DFT results

1. (001)-oriented polar orthorhombic ZrO2 (space group Pca2_1) between short-circuited (110)-oriented tungsten electrodes, 8 cation planes thick, bcc W strained to fit the film, abrupt single-domain model, polarization counted from cubic fluorite, with 1/2 O added and 1/2 H added for each outermost cation at its top interface, polarized toward the top interface: LDA on r2SCAN+rVV10 geometries (remark: not checked against measurements; includes any change in the interface's reconstruction) interface hydroxylation energy vs. O2 and H2 at 0 K, without corrections -4.92 eV per OH added
2. shorted metal-ferroelectric-metal structure of Pca2_1 Hf0.5Zr0.5O2(001) with Ti-terminated TiN(111) as top and bottom electrodes, 8 cation planes thick, ordered alloy, rock-salt TiN strained to fit the film, abrupt single-domain model, polarization counted from cubic fluorite, with 1/2 O added and 1/2 H added for each outermost cation at its top interface, polarized away from the top interface: RPBE on r2SCAN+rVV10 geometries (remark: not checked against measurements; the film became distorted at an interface; the reference film became distorted at an interface; includes any change in the interface's reconstruction) interface hydroxylation energy vs. O2 and H2 at 0 K, without corrections -4.78 eV per OH added